Simulation summary

NbV4Si3 (I4/mcm), +2.4% biaxial strain parallel to (001) by r2SCAN (remark: doubtful) → ΔE vs. the undeformed cell 21.04 meV per atom
lanarkite-type dilead molybdate, +2% uniaxial deformation along [010], cell otherwise fixed by PBE → ΔE vs. the undeformed cell 1.105 meV per atom, applied uniaxial stress (σ > 0 for tension) 1.092 GPa
Cd2ZnS2Se (I-4m2), -1% biaxial strain parallel to (001) by PET-OMat-S (machine-learned potential) → ΔE vs. the undeformed cell 0.905 meV per atom, direction-averaged in-plane stress σip (positive for tension) -0.579 GPa
SnGeSi2O8 (P2/m), +2.4% biaxial strain in the (001) plane by MACE-MPA-0+D3(BJ) (machine-learned potential) → ΔE vs. the undeformed cell 13.02 meV per atom, direction-averaged in-plane stress σip (positive for tension) 9.231 GPa